First-principles data

According to r2SCAN on r2SCAN+rVV10 geometries, a surface Ti atom (bonded to 5 O, and to N of the adsorbate; 0.7 Å below the adsorbate-free surface's top heavy atom) beside the adsorbed product of the step Hf(NMe2)3* → Hf(NMe2)2* + NMe2* (earlier: Hf(NMe2)4 dissociates at its bond to NMe2) on TiO2(101) (anatase, clean surface) (coverage 0.86 per nm²) (remark: the product may have lower forms; less sure, as electrons probably drifted into a level that the hole pulls down) has a Bader charge of Ti with the core hole (hole charge included) of 2.00 e.